Computed values

1. D03 triiron silicide, double counting: fixed, bands: r2scan, kelvin: 600: r2SCAN+DMFT at 600 K with a fixed double counting, paramagnetic, with an assumed rate for phonons dc resistivity ρ at T = 600 K (DMFT) 162 μΩ cm, Seebeck coefficient S of the paramagnetic phase at T = 600 K from DMFT -12 uV/K
2. cesium potassium iron telluride CsK2Fe8Te8 [Immm, No. 71], double counting: fixed, bands: r2scan, kelvin: 600: r2SCAN+DMFT at 600 K with a fixed double counting, paramagnetic, with an assumed rate for phonons dc resistivity ρ at T = 600 K (DMFT) 1124 μΩ cm, Seebeck coefficient S of the paramagnetic phase at T = 600 K from DMFT -8 uV/K
3. thallium iron telluride Tl5Fe8Te10 [I4/m, No. 87], double counting: fixed, bands: r2scan, kelvin: 600: r2SCAN+DMFT at 600 K with a fixed double counting, paramagnetic, with an assumed rate for phonons dc resistivity ρ at T = 600 K (DMFT) 526 μΩ cm, Seebeck coefficient S of the paramagnetic phase at T = 600 K from DMFT -39 uV/K
4. Ba7Ru8O24 [Pm-3m], double counting: following, bands: r2scan, kelvin: 600: r2SCAN+DMFT at 600 K, paramagnetic, with an assumed rate for phonons dc resistivity ρ at T = 600 K (DMFT) 189 μΩ cm
5. sodium nickel oxide NaNi4O5 [C2/m, No. 12], double counting: following, bands: r2scan, kelvin: 600: r2SCAN+DMFT at 600 K, paramagnetic, with an assumed rate for phonons dc resistivity ρ at T = 600 K (DMFT) 405 μΩ cm
6. LaMnB4 [Cmmm], double counting: fixed, bands: r2scan, kelvin: 600: r2SCAN+DMFT at 600 K with a fixed double counting, paramagnetic, with an assumed rate for phonons (remark: with mostly assumed scattering) dc resistivity ρ at T = 600 K (DMFT) 176 μΩ cm
7. 6H-barium ruthenium trioxide [P6_3/mmc, No. 194]: r2SCAN+DMFT at 600 K, paramagnetic, with an assumed rate for phonons dc resistivity ρ at T = 600 K (DMFT) 284 μΩ cm
8. Ti4V5MnFe14Si8 [F-43m], double counting: fixed, bands: r2scan, kelvin: 600: r2SCAN+DMFT at 600 K with a fixed double counting, paramagnetic, with an assumed rate for phonons (remark: with mostly assumed scattering) dc resistivity ρ at T = 600 K (DMFT) 665 μΩ cm, DMFT Seebeck coefficient at 600 K -64 uV/K
9. Fe2AlB2 MAB phase, double counting: fixed, bands: r2scan, kelvin: 600: r2SCAN+DMFT at 600 K with a fixed double counting, paramagnetic, with an assumed rate for phonons dc resistivity ρ at T = 600 K (DMFT) 117 μΩ cm
10. CoPd2 intermetallic [Immm, No. 71]: r2SCAN+DMFT at 600 K with a fixed double counting, paramagnetic, with an assumed rate for phonons dc resistivity ρ at T = 600 K (DMFT) 65 μΩ cm, DMFT Seebeck coefficient at 600 K -13 uV/K
11. Mn2B2H [I41/amd], double counting: fixed, bands: r2scan, kelvin: 600: r2SCAN+DMFT at 600 K with a fixed double counting, paramagnetic, with an assumed rate for phonons dc resistivity ρ at T = 600 K (DMFT) 104 μΩ cm
12. cesium iron telluride CsFe4Te4 [Cmmm, No. 65], double counting: fixed, bands: r2scan, kelvin: 600: r2SCAN+DMFT at 600 K with a fixed double counting, paramagnetic, with an assumed rate for phonons dc resistivity ρ at T = 600 K (DMFT) 1008 μΩ cm
13. FeSn [P4/mmm], double counting: fixed, bands: r2scan, kelvin: 600: r2SCAN+DMFT at 600 K with a fixed double counting, paramagnetic, with an assumed rate for phonons (remark: with mostly assumed scattering) dc resistivity ρ at T = 600 K (DMFT) 61 μΩ cm
14. Mg2MnCu3Bi3 intermetallic [Imm2, No. 44], double counting: fixed, bands: r2scan, kelvin: 600: r2SCAN+DMFT at 600 K with a fixed double counting, paramagnetic, with an assumed rate for phonons dc resistivity ρ at T = 600 K (DMFT) 225 μΩ cm, DMFT Seebeck coefficient at 600 K 45 uV/K
15. manganese iron hydride Mn2FeH5 [P4/nmm, No. 129], double counting: fixed, bands: r2scan, kelvin: 600: r2SCAN+DMFT at 600 K with a fixed double counting, paramagnetic, with an assumed rate for phonons dc resistivity ρ at T = 600 K (DMFT) 515 μΩ cm, Seebeck coefficient S of the paramagnetic phase at T = 600 K from DMFT 26 uV/K
16. Co2TaAl intermetallic [Fm-3m, No. 225], double counting: fixed, bands: r2scan, kelvin: 600: r2SCAN+DMFT at 600 K with a fixed double counting, paramagnetic, with an assumed rate for phonons dc resistivity ρ at T = 600 K (DMFT) 97 μΩ cm
17. MnCuSb [F-43m], double counting: fixed, bands: r2scan, kelvin: 600: r2SCAN+DMFT at 600 K with a fixed double counting, paramagnetic, with an assumed rate for phonons dc resistivity ρ at T = 600 K (DMFT) 401 μΩ cm, DMFT Seebeck coefficient at 600 K 23 uV/K
18. B2 iron monosilicide, double counting: fixed, bands: r2scan, kelvin: 600: r2SCAN+DMFT at 600 K with a fixed double counting, paramagnetic, with an assumed rate for phonons (remark: with mostly assumed scattering) dc resistivity ρ at T = 600 K (DMFT) 69 μΩ cm
19. magnesium manganese gold antimonide Mg2MnAu3Sb3 [I-4m2, No. 119]: r2SCAN+DMFT at 600 K with a fixed double counting, paramagnetic, with an assumed rate for phonons dc resistivity ρ at T = 600 K (DMFT) 344 μΩ cm
20. nickel indium oxide Ni4InO8 [R-3m, No. 166], double counting: following, bands: r2scan, kelvin: 600: r2SCAN+DMFT at 600 K, paramagnetic, with an assumed rate for phonons (remark: with mostly assumed scattering) dc resistivity ρ at T = 600 K (DMFT) 418 μΩ cm, DMFT Seebeck coefficient at 600 K -47 uV/K
21. nickel palladium oxide NiPdO2 [R-3m, No. 166], double counting: following, bands: r2scan, kelvin: 600: r2SCAN+DMFT at 600 K, paramagnetic, with an assumed rate for phonons (remark: with mostly assumed scattering) dc resistivity ρ at T = 600 K (DMFT) 51 μΩ cm, DMFT Seebeck coefficient at 600 K 1 uV/K
22. ruthenium vanadium oxide RuVO4 [P2_1, No. 4], double counting: following, bands: r2scan, kelvin: 600: r2SCAN+DMFT at 600 K, paramagnetic, with an assumed rate for phonons dc resistivity ρ at T = 600 K (DMFT) 418 μΩ cm